Simulation summary

crystal	space group	case	method	result
Cu$_2$Cd(CN)$_4$	#12	-	DFT-r2SCAN	D$_{calc}$ 3.09 g/cm³; formation energy ΔE$_{cp}$ relative to the most competing phases 315 meV per atom; crystal binding energy relative to isolated atoms 5.01 eV per atom
Ni$_2$Mn$_3$O$_8$	#12	transition: Curie	r2SCAN+U fit to orders, Monte Carlo	T$_C$ (energy-mapping method) 202 K
Mo2RbF7	No. 225	-	r2SCAN+U	cell volume per atom 14.1 Å³ per atom
ScCrO2(OH)2	Cc	-	DFT-r2SCAN	cell volume per atom 8.6 Å³ per atom